According to r²SCAN, Pd3Cu3Ga2 (space group Pmmm) has an elastic shear modulus of 59 GPa and a tensile modulus of 158 GPa.

At the r²SCAN level, MgBe₂N₂ (space group P-3m1, No. 164) shows an elastic shear modulus of 182 GPa and a tensile modulus of 418 GPa.

At the r²SCAN level, SrAgHg (space group Pnma, No. 62) shows an elastic shear modulus of 13 GPa and a tensile modulus of 35 GPa.

At the r²SCAN+rVV10 level, Tl₂Hg₃S₄ (space group C2/c, No. 15) shows an elastic shear modulus of 14 GPa and a tensile modulus of 36 GPa.

According to r²SCAN, Y₃Ru₂Au (space group P4/mmm, No. 123) has an elastic shear modulus of 41 GPa and a tensile modulus of 109 GPa.

At the r²SCAN+rVV10 level, CaCr₄C₄ (space group I4/m, No. 87) shows an elastic shear modulus of 100 GPa and a tensile modulus of 256 GPa.

According to r²SCAN, Au₁₂ZnIn₃ (space group Pmm2, No. 25) has an elastic shear modulus of 15 GPa and a tensile modulus of 43 GPa.

According to r²SCAN, Mg₂Pd (space group Fd-3m, No. 227) has an elastic shear modulus of 32 GPa and a tensile modulus of 84 GPa.